initially bare Al(111), after adsorbing 7.3 F per nm², 0.83 nm² cell; r2SCAN+rVV10 (remark: a rebuilt layer, which a real surface needn't reach; from a provisional projection); mean ICOHP before the modification step for the back bonds to aluminum that remain intact, at a lifted surface aluminum atom bonded to 3 of the added fluorine atoms: -2.22 eV; avg. ICOHP, intact back bonds to Al (modified surface, lifted surface Al bonded to 3 added F): -4.72 eV
hydroxylated α-Al2O3(0001), with 15.3 bridging OH per nm², after adsorbing 0.7 HCl per nm², 1.37 nm² cell; r2SCAN+rVV10 (remark: from a provisional projection); baseline mean ICOHP per surviving O–Al back bond, prior to modification, surface O that goes on to bond 1 added H: -5.18 eV; average O-Al back-bond ICOHP after surface modification (unbroken bonds, surface O with 1 added H): -3.79 eV
RuAl(110) + 1.0 S/nm² (adsorbed on the bare surface), 1.00 nm² cell; r2SCAN+rVV10 (remark: from a provisional projection; r2SCAN+rVV10's magnetism here may be an artefact); baseline mean ICOHP per surviving Ru–Al back bond, prior to modification, surface Ru that goes on to bond 1 added S: -1.94 eV; average Ru-Al back-bond ICOHP after surface modification (unbroken bonds, surface Ru with 1 added S): -1.72 eV
NiAl(110) + 17.3 Br/nm² (adsorbed on the bare surface), 0.92 nm² cell; r2SCAN+rVV10 (remark: a rebuilt layer, which a real surface needn't reach; from a provisional projection); baseline mean ICOHP per surviving Ni–Al back bond, prior to modification, surface Ni that goes on to bond 1 added Br: -1.53 eV; average Ni-Al back-bond ICOHP after surface modification (unbroken bonds, surface Ni with 1 added Br): -1.70 eV